DFT results

Formula & Case & Method & Remark & C 1s core ionization energy (relative to the vacuum level of the surface with no adsorbate, calibrated using one experimental peak) [eV] \\
\hline
α-cristobalite SiO2(101) with 4.9 Q³ silanols/nm² & C atom (in a molecule with no bond to the surface; bonded to 3 H and C; one of 6 alike) of intact adsorbed SiH2(NHtBu)2, areal coverage of 0.61 per square nanometer & HSE06 ΔSCF on r2SCAN+rVV10 geometries & its lab check passed, but had no case like this & 290.42 \\